First-principles data

When Cs2LuAlO4 (I-4) is calculated with HSE06 hybrid DFT, the theoretical minimum direct band gap is 5.00 eV, the ρ is 5.54 g/cm3 and the energy relative to competing phases is 18 meV/atom.
We ran r2SCAN meta-GGA on rhombohedral gadolinium cobalt arsenide (Gd2Co3As) (#166) and found that its magnetic moment per atom is 0.0 Bohr magnetons per atom.
We ran r2SCAN meta-GGA on orthorhombic manganese hafnium oxide (MnHfO3) (#62) and found that its magnetic moment per atom is 0.0 Bohr magnetons per atom.
When CoFe2O4 (R3m) is calculated with r2SCAN+U, the largest atomic magnetic moment is 3.95 μB, the saturation magnetization is 0.78 T and the energy of the lowest non-ferromagnetic order relative to the ferromagnetic state is -151 meV per magnetic atom. As measured, CoFe2O4 (spinel, Fd-3m) has a saturation magnetisation of 0.534 T (298 K).
We ran r2SCAN+rVV10 on tetragonal thallium copper selenide (TlCu4Se3) (#123) and found that its ρ is 7.62 g/cm3, its energy relative to competing phases is 20 meV/atom, its cohesive energy per atom is 3.61 eV per atom and its electronic density of states at the Fermi level N(EF) is 0.33 per eV per atom.
When CsKSr2Cl6 (Immm) is calculated with r2SCAN+rVV10, the ρ is 2.78 g/cm3 and the cohesive energy per atom is 4.00 eV per atom.
When monoclinic Nb2S2F (#12) (ISPIN = 1) is calculated with GGA-PBE, the shear elastic modulus is 54 GPa and the tensile modulus is 135 GPa.
When AlVO4 (Cmcm) (no spin) is calculated with r2SCAN meta-GGA, the shear elastic modulus is 76 GPa and the tensile modulus is 188 GPa.
When FeCrI2F2 (Pmna) is calculated with r2SCAN+U, the largest altermagnetic band splitting is 0.36 eV, the mean altermagnetic band splitting is 0.137 eV and the altermagnetic (AM) stabilisation energy ΔE = min(E_non-AM) − min(EAM) is 4.3 meV per magnetic atom.
We ran r2SCAN+D4 on rhombohedral P4O9 (tetraphosphorus nonaoxide) (#166) and found that its formation energy from the elements is -2.0 eV per atom.
We ran r2SCAN meta-GGA on hexagonal Gd2LuH3S3 (#187) and found that its volume per atom is 15 A^3/atom.
We ran r2SCAN meta-GGA on monoclinic Ag2TeI6 (#9) and found that its magnetic moment per atom is 0.0 Bohr magnetons per atom.